At the DFT (PBEsol) level, Ir1 Pt3 Si4 (space group Pm) (uniaxially strained by -3% along [001], zero transverse strain) shows a density of electronic states g(E) within roughly 0.2 eV on either side of the Fermi level of 0.210 states/eV per atom, an E_strained − E_unstrained of 15.26 meV atom⁻¹ and a uniaxial normal stress (compression negative) of -11.04 GPa. At the DFT (PBE) level, Fe1 Ni1 (space group Pm3̄m) (fixed FePd cell) shows a density of electronic states g(E) within roughly 0.2 eV on either side of the Fermi level of 1.840 states/eV per atom, an average Fermi velocity of 2.385 10⁵ m/s, a spin polarization P close to the Fermi level of -79.91 % and a maximum atom-resolved spin moment of 3.059 μ_B. In experiments on unstrained Fe0.5Ni0.5 (alloy, Fm-3m), the ordered moment is 2.54 μB (single crystal, for Fe, 300 K, disordered, neutron scattering). At the revTPSS level, B2 NiGa (space group Pm-3m) (-2% biaxial strain in the (110) plane) shows a density of electronic states g(E) within roughly 0.2 eV on either side of the Fermi level of 0.408 states/eV per atom, an average Fermi velocity of 7.487 10⁵ m/s, an E_strained − E_unstrained of 10.31 meV atom⁻¹ and a mean biaxial stress (tension positive) of -7.092 GPa. At the DFT (PBE) level, BeGeAs2 (space group R3m) (on the lattice of BeSnAs2) shows a density of electronic states g(E) within roughly 0.2 eV on either side of the Fermi level of 0.081 states/eV per atom.